formula & symmetry & system & experiment & theory & result \\
\hline
cubic perovskite TaKO$_3$ & - & arsenic-on-tantalum substitution (As$_{\mathrm{Ta}}$), 25% As doping & - & DFT-LDA & strong-absorption onset (α = 10 μm⁻¹) 3.338 eV; reflectance at 589 nm 17.25 %; optical constant n at 589 nm 2.421; absorption index k at 589 nm 0.000; optical constant n at 193 nm 1.181; absorption index k at 193 nm 0.713 \\
Pb$_8$Se$_3$Te$_2$S$_3$ & P2/m & - & - & r2SCAN meta-GGA & strong-absorption onset (α = 10 μm⁻¹) 1.586 eV; reflectance at 589 nm 51.85 %; absorption index k at 589 nm 1.623; optical constant n at 193 nm 0.909; absorption index k at 193 nm 1.371 \\
Li2SiS3 & Imm2 & - & - & DD-RSH-CAM & strong-absorption onset (α = 10 μm⁻¹) 5.815 eV; reflectance at 589 nm 12.69 %; optical constant n at 589 nm 2.107; absorption index k at 589 nm 0.000; optical constant n at 193 nm 3.037; absorption index k at 193 nm 0.540 \\
RbTl2TaSe4 & I-42m & - & - & r2SCAN meta-GGA & strong-absorption onset (α = 10 μm⁻¹) 2.944 eV; reflectance at 589 nm 22.97 %; optical constant n at 589 nm 2.841; absorption index k at 589 nm 0.000; optical constant n at 193 nm 1.504; absorption index k at 193 nm 1.788 \\
TiTeSe4O12 & P-1 & - & - & DFT (PBEsol) & strong-absorption onset (α = 10 μm⁻¹) 2.995 eV; reflectance at 589 nm 21.01 %; optical constant n at 589 nm 2.685; absorption index k at 589 nm 0.128; optical constant n at 193 nm 1.700; absorption index k at 193 nm 1.330 \\
Cs2LiSb & Cmcm & - & - & revTPSS & strong-absorption onset (α = 10 μm⁻¹) 1.824 eV; reflectance at 589 nm 36.99 %; optical constant n at 589 nm 3.453; absorption index k at 589 nm 1.445; optical constant n at 193 nm 1.002; absorption index k at 193 nm 0.844 \\
SnMg$_2$Ge$_3$O$_6$ & Cm & - & - & DFT (PBEsol) & strong-absorption onset (α = 10 μm⁻¹) 2.460 eV; reflectance at 589 nm 24.11 %; optical constant n at 589 nm 2.924; absorption index k at 589 nm 0.115; optical constant n at 193 nm 1.782; absorption index k at 193 nm 1.223 \\
TeO$_2$ & Pmc2$_1$ & - & TeO2 (P41212): refractive index 2.26 (at 633 nm) & mTASK & strong-absorption onset (α = 10 μm⁻¹) 5.020 eV; reflectance at 589 nm 11.43 %; optical constant n at 589 nm 2.021; absorption index k at 589 nm 0.000; optical constant n at 193 nm 2.437; absorption index k at 193 nm 1.175 \\
YBiMo2N6 & C2/c & - & - & mBJ & strong-absorption onset (α = 10 μm⁻¹) 2.429 eV; reflectance at 589 nm 31.29 %; optical constant n at 589 nm 3.537; absorption index k at 589 nm 0.076; optical constant n at 193 nm 2.007; absorption index k at 193 nm 1.933 \\
InTaO4 & C2/m & - & - & HSE06 hybrid DFT & strong-absorption onset (α = 10 μm⁻¹) 6.050 eV; reflectance at 589 nm 10.23 %; optical constant n at 589 nm 1.941; absorption index k at 589 nm 0.000; optical constant n at 193 nm 2.937; absorption index k at 193 nm 0.805 \\
KAlSe2 & C2/c & - & - & MN12-SX & strong-absorption onset (α = 10 μm⁻¹) 4.350 eV; reflectance at 589 nm 13.20 %; optical constant n at 589 nm 2.141; absorption index k at 589 nm 0.000; optical constant n at 193 nm 2.571; absorption index k at 193 nm 1.624 \\
Lu$_4$Te$_3$S$_3$O & C2 & - & - & HSE06 hybrid DFT & strong-absorption onset (α = 10 μm⁻¹) 2.236 eV; reflectance at 589 nm 30.11 %; optical constant n at 589 nm 3.381; absorption index k at 589 nm 0.395; optical constant n at 193 nm 2.269; absorption index k at 193 nm 1.760 \\
PtSnS$_2$Se$_2$ & C2/m & - & - & rSCAN & strong-absorption onset (α = 10 μm⁻¹) 1.654 eV; reflectance at 589 nm 39.57 %; optical constant n at 589 nm 4.100; absorption index k at 589 nm 1.062; optical constant n at 193 nm 2.095; absorption index k at 193 nm 1.926 \\
SnSO & P2$_1$3 & - & - & TPSS & strong-absorption onset (α = 10 μm⁻¹) 1.955 eV; reflectance at 589 nm 29.82 %; optical constant n at 589 nm 3.313; optical constant n at 193 nm 2.508; absorption index k at 193 nm 1.853 \\
B$_8$C$_4$Se$_3$S & C2 & - & - & DD-r²SCANH & strong-absorption onset (α = 10 μm⁻¹) 4.831 eV; reflectance at 589 nm 22.82 %; optical constant n at 589 nm 2.829; absorption index k at 589 nm 0.002; optical constant n at 193 nm 4.532; absorption index k at 193 nm 1.422 \\
SnCa$_6$SiNF & F$\bar{4}$3m & - & - & DFT-LDA & strong-absorption onset (α = 10 μm⁻¹) 0.886 eV; reflectance at 589 nm 42.13 %; optical constant n at 589 nm 3.465; absorption index k at 589 nm 2.004; optical constant n at 193 nm 0.819; absorption index k at 193 nm 1.279 \\